Calculated properties

crystal & symmetry & system & theory & remark & defect formation energy [eV] \\
\hline
NbK₇As₄ & Pmn2₁ & neutral K vacancy (3-fold site), 24 atoms per supercell, pure elements as reference & SevenNet-l3i5+D3(BJ) (machine-learned potential) & - & 1.11 \\
Mo₃WSe₅Te₃ & Pm & neutral Se vacancy (site 3 of 5), 24 atoms per supercell, pure elements as reference & r2SCAN & doubtful: it includes the strain energy of another functional's geometry & 3.22 \\
SnGaMg₁₄ & P6̄m2 & neutral Ga on the Mg site (next to 2 Ga and 10 Mg), 32 atoms per supercell, pure elements as reference & MACE-MPA-0 (machine-learned potential) & - & -0.21 \\
Al₃Sc₂YN₆ & P3̄m1 & neutral Al on the Y site, 48 atoms per supercell, pure elements as reference & r2SCAN+rVV10 & - & 1.07 \\
AlAg₆ & R3̄ & neutral Ag vacancy, 28-atom supercell, Al-rich conditions & LDA & doubtful: it includes the strain energy of another functional's geometry & 1.11 \\
PdCs₂H₂ & I4/mmm & neutral Pd vacancy, 25 atoms per supercell, pure elements as reference & HSE06 & doubtful: it includes the strain energy of another functional's geometry & 1.21 \\
Ag2Cu2Al3 & R3m & neutral Al vacancy (next to 6 Al and 6 Cu), 28-atom cell, from the pure elements & PBEsol & - & 1.63 \\
CuCsSe₄ & P2₁2₁2₁ & neutral Se vacancy (next to 2 Cu and 1 Se), 48 atoms per supercell, pure elements as reference & HSE06 & doubtful: it includes the strain energy of another functional's geometry & 0.74 \\
Ni₂ZrSc & Fm3̄m & neutral Sc vacancy, 32 atoms per supercell, pure elements as reference & PET-OMat-S (machine-learned potential) & - & 2.13 \\
RuW₂Ta₂ & I4/mmm & neutral Ru on the Ta site, 25 atoms per supercell, pure elements as reference & LDA & doubtful: it includes the strain energy of another functional's geometry & 1.35 \\
Ga₂Rh₄La₃ & C2/m & neutral Rh on the Ga site, 27 atoms per supercell, pure elements as reference & HSE06 & doubtful: it includes the strain energy of another functional's geometry & 0.99 \\
Ti5FeN6 & C2/m & neutral N vacancy (site 2 of 2), 36-atom cell, from the pure elements & MACE-MPA-0 (machine-learned potential) & not the ground state & 1.96 \\
ZnCd₂MgSe₄ & Pm & neutral Zn vacancy, 32 atoms per supercell, pure elements as reference & PBEsol & - & 3.48 \\
Si₃As₄ & P4̄3m & neutral Si vacancy, 28-atom supercell, As-rich conditions & PET-MAD-S 1.6+D3(BJ) (machine-learned potential) & - & 0.88 \\
Si₂GeSn & R3m & neutral Si vacancy (next to 4 Ge), 32 atoms per supercell, pure elements as reference & r2SCAN+SOC & doubtful: it includes the strain energy of another functional's geometry & 2.39 \\
MgNiSi & P4/nmm & neutral Ni-on-Mg antisite, 48-atom cell, from the pure elements & MACE-MPA-0 (machine-learned potential) & - & 0.48 \\